At the r2SCAN on r2SCAN+rVV10 geometries level, a Si atom (in C6H15O3Si; bonded to 3 O, and to Ru of the surface) of reacted Si(OEt)4 (split into C6H15O3Si (on Al and Ru) and C2H5O (on Al and Ru)) on clean RuAl(110) surface (at a coverage of 1.00/nm²) (remark: other products may be lower) shows a Bader charge of Si (ground state) of 2.32 e, a Bader charge of Si (with the core hole, counting its charge) of 2.00 e and an adsorbate's gain of Bader electrons with the core hole (which overstates the charge transfer) of 1.08. According to r2SCAN, Si replacing Ru at the coherent twin interface with (111) twin plane in elemental ruthenium (Ru) [Fm-3m] has a Bader charge of Si (on the site nearest the fault plane) of 0.32 e, a distance from Si to its nearest atom (on the site nearest the fault plane) of 2.664 Å, a Bader charge of Si (far from the fault) of 0.26 e, a distance from Si to its nearest atom (far from the fault) of 2.696 Å and a relaxation volume (far from the fault) of -0.8 Å³. According to r2SCAN on r2SCAN+rVV10 geometries, a surface Si atom (bonded to H and 2 Si, and to C of the adsorbate; 0.1 Å above the adsorbate-free surface's top heavy atom) beside reacted ZnMe2 (split into CH3Zn (on Si) and CH3 (on Si)) on H/Si(100)-(2×1) (1 ML, one H per dimer atom) (at a coverage of 0.85/nm²) (remark: other products may be lower) has a Bader charge of Si (ground state) of 1.35 e and a Bader charge of Si (with the core hole, counting its charge) of 0.06 e. At the r2SCAN on r2SCAN+rVV10 geometries level, a Si atom (in H2ISi; bonded to 2 H and I, and to O of the surface) of the adsorbed product of the step O-H* + SiH2I2 → O-SiH2I* + HI on hydroxylated α-Al2O3(0001), with 15.3 bridging OH per nm² (coverage 0.73 per nm²) (remark: the product may have lower forms) shows a Bader charge of Si (ground state) of 2.71 e, a Bader charge of Si (with the core hole, counting its charge) of 1.98 e and an adsorbate's gain of Bader electrons with the core hole (which overstates the charge transfer) of 0.34. According to r2SCAN, F on C's site next to interstitial O in 4H-SiC [P63mc] (4H polytype, charge +1, on the C site with 4 Si at 1.89 Å, atom: Si with 1 F at 1.74 Å and 3 C at 1.83 to 1.86 Å, 1.7 Å from the defect) has a Bader charge of Si (ground state) of 2.79 e and a change in the Bader charge of Si (from the perfect crystal) of 0.06 e. At the r2SCAN on r2SCAN+rVV10 geometries level, a Si atom (bonded to 2 F, and to 2 Ir of the surface) of intact adsorbed SiF2 on bare Ir(111) slab (at a coverage of 0.98/nm²) shows a Bader charge of Si (ground state) of 2.49 e, a Bader charge of Si (with the core hole, counting its charge) of 1.67 e and an adsorbate's gain of Bader electrons with the core hole (which overstates the charge transfer) of 1.66. At the r2SCAN level, Si substituting for Sb at an intrinsic stacking fault (ISF) on (111) in gallium(III) antimonide (GaSb) [F-43m] (charge state -1) shows a Bader charge of Si (on the site nearest the fault plane) of -0.18 e, a distance from Si to its nearest atom (on the site nearest the fault plane) of 2.428 Å, a Bader charge of Si (far from the fault) of -0.18 e and a distance from Si to its nearest atom (far from the fault) of 2.426 Å. At the r2SCAN on r2SCAN+rVV10 geometries level, a surface Si atom (bonded to 4 Ni, and to B of the adsorbate; 0.1 Å above the adsorbate-free surface's top heavy atom) beside reacted BCl3 (split into BCl2 (on Ni and Si) and Cl (on Si)) on clean NiSi(010) (Pnma setting, b the shortest axis) (at a coverage of 0.89/nm²) (remark: the thin slab distorts; the surface is metastable, as it has a lower form; other products may be lower) shows a Bader charge of Si (ground state) of 0.56 e and a Bader charge of Si (with the core hole, counting its charge) of -0.37 e. At the r2SCAN on r2SCAN+rVV10 geometries level, a surface Si atom (bonded to 4 O, and to N of the adsorbate; 1.5 Å below the adsorbate-free surface's top heavy atom) beside intact adsorbed imidazole on dried a-SiO2 with strained, exposed Si atoms and 1.4 free OH groups per nm² (at a coverage of 0.69/nm²) (remark: one small patch, and a learned potential made the glass; the surface is metastable, as it has a lower form) shows a Bader charge of Si (ground state) of 3.22 e and a Bader charge of Si (with the core hole, counting its charge) of 3.32 e. At the r2SCAN on r2SCAN+rVV10 geometries level, a Si atom (in C3H9Si; bonded to 3 C, and to O of the surface) of the adsorbed product of the step SiMe3(NMe2) → SiMe3* + NMe2* on clean MgO(100) surface (at a coverage of 0.71/nm²) (remark: the product may have lower forms) shows a Bader charge of Si (ground state) of 2.87 e, a Bader charge of Si (with the core hole, counting its charge) of 2.08 e and an adsorbate's gain of Bader electrons with the core hole (which overstates the charge transfer) of 0.27. According to r2SCAN, a Ge-for-N substitution (GeN) in β-trisilicon tetranitride [P6_3/m] (q = +3, 3-fold coordinated N site, host N–Si bond lengths 1.73–1.74 Å) (remark: the vacancy's electrons may be shared out unevenly) has a Bader charge of Si (mean over 2 atoms 2.1 Å from the defect's centre) of 2.39 e, a Bader charge of N (mean over 2 atoms 2.4 Å from the defect's centre) of -2.24 e, a Bader charge of Si (one atom 2.6 Å from the defect's centre) of 3.07 e, a Bader charge of N (mean over 2 atoms 2.7 Å from the defect's centre) of -2.29 e, a Bader charge of N (mean over 2 atoms 3.0 Å from the defect's centre) of -2.31 e and a Bader charge of N (one atom 3.2 Å from the defect's centre) of -2.27 e. At the r2SCAN level, substitutional Si on the Rh sublattice at an anti-phase boundary on (110) in rhodium aluminide (RhAl) [Pm-3m] (R = 1/2[1-11], after in-plane sliding away from the ideal structure) shows a Bader charge of Si (on the site nearest the fault plane) of -0.94 e, a distance from Si to its nearest atom (on the site nearest the fault plane) of 2.523 Å, a Bader charge of Si (far from the fault) of -1.22 e, a distance from Si to its nearest atom (far from the fault) of 2.619 Å and a relaxation volume (far from the fault) of 3.1 Å³. According to r2SCAN, a Si-for-In substitution (SiIn) in CuAu-I ordered InGaAs2 (In and Ga in alternate (001) planes (the real alloy is mostly random), charge +1, atom: Si with 4 As at 2.41 Å, part of the defect) has a Bader charge of Si (ground state) of 1.09 e. According to r2SCAN, the O-Si pair (OAs–SiGa) in gallium monoarsenide (GaAs) (charge 0, atom: Si with 1 O at 1.62 Å and 3 As at 2.37 to 2.51 Å, part of the defect) has a Bader charge of Si (ground state) of 1.85 e. At the r2SCAN level, F on O's site next to interstitial H in HfSiO4 [I41/amd] (charge 0) shows a Bader charge of Si (one atom 1.5 Å from the defect's centre) of 3.08 e, a Bader charge of Hf (one atom 2.3 Å from the defect's centre) of 2.74 e, a Bader charge of O (one atom 2.3 Å from the defect's centre) of -1.48 e, a Bader charge of Hf (one atom 2.5 Å from the defect's centre) of 2.75 e, a Bader charge of O (one atom 2.6 Å from the defect's centre) of -1.48 e and a Bader charge of O (mean over 2 atoms 2.7 Å from the defect's centre) of -1.48 e. According to r2SCAN on r2SCAN+rVV10 geometries, a Si atom (in C5H16NSi2; bonded to N and 2 C, and to 2 W of the surface) of reacted SiMe3(NHSiMe3) (split into C5H16NSi2 (on W) and CH3 (on W)) on bare W(110) (coverage 0.88 per nm²) (remark: other products may be lower) has a Bader charge of Si (ground state) of 1.87 e, a Bader charge of Si (with the core hole, counting its charge) of 1.20 e and an adsorbate's gain of Bader electrons with the core hole (which overstates the charge transfer) of 0.91. According to r2SCAN, the F-vacancy pair (FO–VN) in disilicon dinitride oxide (Si2N2O) [Cmc2_1] (charge state -2) has a Bader charge of Si (one atom 0.3 Å from the defect's centre) of 1.86 e, a Bader charge of N (one atom 2.1 Å from the defect's centre) of -2.27 e, a Bader charge of N (one atom 2.2 Å from the defect's centre) of -2.28 e, a Bader charge of Si (one atom 2.2 Å from the defect's centre) of 1.92 e, a Bader charge of Si (one atom 2.4 Å from the defect's centre) of 2.05 e and a Bader charge of N (one atom 3.1 Å from the defect's centre) of -2.29 e. At the r2SCAN level, a Si interstitial defect (Si_i) in molybdenum mononitride (MoN) [Pnma] shows a Bader charge of Si of 2.19 e, a magnetic moment of Si of 0.0 μB, a relaxation volume of 14.1 Å³ and a shortest Si-N distance of 1.78 Å. At the r2SCAN (VASP) level, Si substituting for C at an intrinsic stacking fault (ISF) on (111) in carbon (C) [Fd-3m] (charge state 0) shows a Bader charge of Si (on the site nearest the fault plane) of 2.9 e, a shortest Si-C distance (on the site nearest the fault plane) of 1.728 Å, a displacement of Si off its site (on the site nearest the fault plane) of 0.00 Å, a Bader charge of Si (far from the fault) of 2.9 e, a shortest Si-C distance (far from the fault) of 1.722 Å and a displacement of Si off its site (far from the fault) of 0.00 Å. At the r2SCAN level, an extra Si atom in amorphous MoN (relaxed from the largest voids, mean over sites) (remark: a learned potential made the glass) shows a Bader charge of Si (at rest) of 2.44 e, a Bader volume of Si (at rest) of 5.7 Å³, a magnetic moment of Si (at rest) of 0.0 μB and a distance from Si to its nearest atom (at rest) of 1.74 Å. At the r2SCAN level, Si replacing Ta at the coherent twin interface with (112) twin plane in elemental tantalum (Ta) [Im-3m] (after a lateral shift from the ideal structure) shows a Bader charge of Si (on the site nearest the fault plane) of -1.11 e, a distance from Si to its nearest atom (on the site nearest the fault plane) of 2.78 Å, a Bader charge of Si (far from the fault) of -1.13 e, a distance from Si to its nearest atom (far from the fault) of 2.837 Å and a relaxation volume (far from the fault) of -5.0 Å³. According to r2SCAN on r2SCAN+rVV10 geometries, a Si atom (bonded to 3 Cl and Si, and to Si of the surface) of intact adsorbed Si2Cl6 on clean C54-TiSi2(001) (at a coverage of 0.64/nm²) (remark: the thin slab distorts; the surface is metastable, as it has a lower form; partly dissociated, with a bond stretched by over 18%; at best metastable, as a reacted form is lower; a bond of the surface opens) has a Bader charge of Si (ground state) of 1.19 e, a Bader charge of Si (with the core hole, counting its charge) of 0.39 e and an adsorbate's gain of Bader electrons with the core hole (which overstates the charge transfer) of 1.01. According to r2SCAN, Si on In's site at the antiphase boundary on (110) in InAs [F-43m] (after sliding sideways from the ideal structure, charge +1) has a Bader charge of Si (on the site nearest the fault plane) of 0.66 e, a distance from Si to its nearest atom (on the site nearest the fault plane) of 2.405 Å, a Bader charge of Si (far from the fault) of 1.07 e and a distance from Si to its nearest atom (far from the fault) of 2.412 Å. According to r2SCAN on r2SCAN+rVV10 geometries, a surface Si atom (bonded to 3 Co and 3 Si, and to O and C of the adsorbate; 0.2 Å below the adsorbate-free surface's top heavy atom) beside reacted Co2(CO)8 (split into 2 × C4CoO4 (on Co and Si)) on bare CoSi2(111), ending in a Si-Co-Si trilayer (coverage 0.91 per nm²) (remark: other products may be lower) has a Bader charge of Si (ground state) of 1.14 e and a Bader charge of Si (with the core hole, counting its charge) of 0.25 e. At the r2SCAN level, the P-H pair (P_Ge–H_i) in zinc-blende SiGe [F-43m] (an ordered alloy, charge 0, atom: Si with 1 H at 1.53 Å, 3 Ge at 2.37 Å and 1 P at 3.05 Å, 1.5 Å from the defect) shows a Bader charge of Si (ground state) of 0.84 e and a change in the Bader charge of Si (from the perfect crystal) of 0.49 e. At the r2SCAN on r2SCAN+rVV10 geometries level, a Si atom (bonded to 2 H and 2 I, and to O of the surface) of intact adsorbed SiH2I2 on bare amorphous InGaZnO4 (coverage 0.86 per nm²) (remark: one small patch, and a learned potential made the glass; at best metastable, as a reacted form is lower) shows a Bader charge of Si (ground state) of 2.49 e, a Bader charge of Si (with the core hole, counting its charge) of 1.57 e and an adsorbate's gain of Bader electrons with the core hole (which overstates the charge transfer) of 0.41. According to r2SCAN on r2SCAN+rVV10 geometries, a Si atom (bonded to 3 C and Cl) of intact adsorbed SiMe3Cl on bare Cu(111) slab (at a coverage of 1.14/nm²) has a Bader charge of Si (ground state) of 2.80 e.